First-principles data

europium strontium vanadium oxide EuSrVO4 [I4mm] by PET-OMat-S (machine-learned potential) => lowest optical phonon frequency at Γ (imaginary shown as negative) 76.36 cm⁻¹
scandium indium nitride Sc2InN3 [Immm], uniaxial strain ε = -2.4% along [100] by GGA-PBE => lowest optical phonon frequency at Γ (imaginary shown as negative) 136.5 cm⁻¹, mean clamped-ion dielectric constant 9.472, isotropically averaged refractive index n(λ → ∞) 3.078
TiNbRh4 [F-43m] by MACE-MPA-0 (machine-learned potential) => lowest optical phonon frequency at Γ (imaginary shown as negative) -71.42 cm⁻¹
Fe2CoNi intermetallic [P4/mmm] by PET-OMat-S (machine-learned potential) (remark: doubtful: it relaxed to a cell whose proportions differ from the given one's by over 8%) => lowest optical phonon frequency at Γ (imaginary shown as negative) 177.9 cm⁻¹